{"compound": "YV6Sn6", "space_group": "P6/mmm", "method": "PBEsol+DMFT", "largest lasting moment of a d shell in the paramagnet [μB]": 0.282, "largest instantaneous moment of a d shell [μB]": 1.947}
{"compound": "lanthanum vanadium nickel phosphide (LaVNiP2)", "space_group": "I-4m2, no. 119", "system": "(100) face, 3.8 Å film", "method": "PBEsol+DMFT", "largest lasting moment of a d shell in the paramagnet [μB]": 1.811, "largest instantaneous moment of a d shell [μB]": 2.388}